DFT results

CrRu4Al3 (space group P4/mmm) / r2SCAN meta-GGA / shear modulus of elasticity 126 GPa / E 318 GPa / Poisson's ratio 0.26 / mass density 8.45 g/cm^3 / bulk modulus B 224 GPa / universal anisotropy index A^U 0.13
Pd4SnSb3 (space group Imm2) / r2SCAN meta-GGA / distance between the nearest palladium and antimony atoms 2.73 Å / distance between the nearest palladium and tin atoms 2.76 Å
BaCa2ZnF8 (space group P-1) / r2SCAN meta-GGA / average volume per atom 15 A^3/atom
ScHfAu (space group C2/m) / r2SCAN meta-GGA / ρλ along the worst axis 34.5 ×10⁻¹⁶ Ω m²
C20H36N2O4 (space group P-1) / r²SCAN+rVV10 shifted to the HSE06 gap / long-wavelength limit of the optical refractive index n∞ 1.59 / high-frequency dielectric constant ε∞ 2.53 / refractive index at a wavelength of 589 nm 1.61 / optical anisotropy Δn in the long-wavelength limit 0.142 / refractive-index anisotropy at 589 nm 0.154 / Abbe no. 50
V2Ni5Ru (space group Pbam) / r2SCAN meta-GGA / width of the hyperbolic region 0.00 eV / mean imaginary part of the interband dielectric function from 800 to 2500 nm 64
Sm3Os (space group Pnma) / r2SCAN meta-GGA / second-order elastic constant C11 98.2 GPa / second-order elastic constant C12 47.8 GPa / second-order elastic constant C13 49.5 GPa / second-order elastic constant C22 82.3 GPa / second-order elastic constant C23 39.5 GPa / second-order elastic constant C33 82.2 GPa
Zn3AsAt3 (space group Pm) / r²SCAN shifted to the HSE06 gap + spin-orbit coupling / 589 nm refractive index for polarization 39° off the c-axis 2.87 / index of refraction along b at a wavelength of 589 nm 2.88 / index of refraction at 589 nm along a principal axis tilted 39° from a 2.91
CaPd4Al6 (space group P-6m2) / r2SCAN meta-GGA / Ca 3d PDOS at EF (states/eV/Ca atom) 0.32 / Pd 4d PDOS at EF (states/eV/Pd atom) 0.16 / Al 3p PDOS at EF (states/eV/Al atom) 0.30
MnCrO4 (space group Cmcm) / HSE06 hybrid DFT / calculated bandgap 1.4 eV
Ca6Pd5Zn (space group Immm) / r2SCAN meta-GGA / plasma frequency ωp 4.75 eV / Fermi-surface rms average of vF 8.21 ×10⁵ m/s / figure of merit ρ0λ 19.0 ×10⁻¹⁶ Ω m² / smallest principal plasma frequency 4.61 eV / plasma frequency along the direction where it is highest 4.89 eV / electrical resistivity times electron mean free path (ρ·λ) for transport along the best axis 16.9 ×10⁻¹⁶ Ω m²
MnAu3Zn4 (space group I4/mmm) / r2SCAN meta-GGA / electronic density of states at the Fermi level N(EF) 0.22 per eV per atom
ZrV2Ru5B2 (space group P4/mbm) / r2SCAN meta-GGA / average volume per atom 13 A^3/atom
Zr2Pd9Ag (space group P4/mmm) / r2SCAN meta-GGA / Im ε_inter at ħω = 0.5 eV 42 / Im ε_inter at ħω = 0.75 eV 40 / Im ε_inter at ħω = 1 eV 16 / Im ε_inter at ħω = 1.25 eV 12 / Im ε_inter at ħω = 1.5 eV 14 / Im ε_inter at ħω = 2 eV 38
Cu3Ni4ZrO12 (space group Im-3) / r²SCAN+U / colour parameter L* 53 / CIELAB a* -2 / b* coordinate in CIELAB colour space -3 / chroma (C*ab) 4
Ni8Ge2As (space group Immm) / r2SCAN meta-GGA / ΔHf -0.2 eV/atom
CsRbAgCl4 (space group Cmcm) / r²SCAN+rVV10 / Ag 4d PDOS at EF (states/eV/Ag atom) 0.85 / Cl 3p PDOS at EF (states/eV/Cl atom) 0.43
Zr2ZnGa (space group P4/mmm) / r2SCAN meta-GGA / Im ε_inter at ħω = 0.5 eV 56 / Im ε_inter at ħω = 0.75 eV 42 / Im ε_inter at ħω = 1 eV 33 / Im ε_inter at ħω = 1.25 eV 22 / Im ε_inter at ħω = 1.5 eV 21 / Im ε_inter at ħω = 2 eV 17
Ba2NiAuAs2 (space group P-6m2) / r²SCAN+rVV10 / average Bader charge of Ba 1.30 e / average Bader charge of Ni -0.23 e / average Bader charge of Au -0.63 e / average Bader charge of As -0.87 e
LaFeCo3B (space group P6/mmm) / r2SCAN meta-GGA / spectral reflectance R(λ) at 450 nm 55 % / spectral reflectance R(λ) at 550 nm 57 % / spectral reflectance R(λ) at 633 nm 54 % / spectral reflectance R(λ) at 650 nm 54 %
Sc4Ni3Ir (space group Pmmm) / r2SCAN meta-GGA / width of the hyperbolic region 0.00 eV / mean imaginary part of the interband dielectric function from 800 to 2500 nm 23
TaW3Mo8 (space group Cmmm) / r2SCAN meta-GGA / ΔHf 0.0 eV/atom
Ba2Co2F11 (space group P32) / r²SCAN+U / convex hull distance ΔE_hull 137 meV atom⁻¹ / mass density 4.32 g/cm^3
MgGaRhO4 (space group P4122) / r2SCAN meta-GGA / ΔHf -2.0 eV/atom
SrCrFeP2 (space group I-4m2) / r2SCAN meta-GGA / mass density 4.58 g/cm^3
Pb2SiS4 (space group P21/c) / r2SCAN meta-GGA / distance between the nearest silicon and sulfur atoms 2.11 Å / distance between the nearest lead and sulfur atoms 2.76 Å
CsPdPS4 (space group I4/mcm) / r²SCAN+rVV10 / m* of holes parallel to the (001) plane 15 m_e / hole mass parallel to the c-axis 1.2 m_e
Fe8Al2Si (space group C2/m) / r2SCAN meta-GGA / d ln M/d ln V 0.81 / bulk modulus B 149 GPa
CoIr (space group I41/amd) / r2SCAN meta-GGA / d ln M/d ln V 1.46 / bulk modulus B 261 GPa
LiCoAsO4 (space group Pnma) / r²SCAN+U / convex hull distance ΔE_hull 6 meV atom⁻¹ / mass density 4.45 g/cm^3
HfMnSi (space group P-62m) / r2SCAN meta-GGA / colour parameter L* 77 / CIELAB a* 0.00 / b* coordinate in CIELAB colour space 8 / chroma (C*ab) 8
post-perovskite NaZnF3 (space group Cmcm) / r²SCAN + spin-orbit coupling / SOC-induced valence-band spin splitting 0.00 meV / valence-band spin-splitting coefficient α 0.00 eV Å / spin splitting ΔCB 0.00 meV / k-linear conduction-band spin-splitting coefficient 0.00 eV Å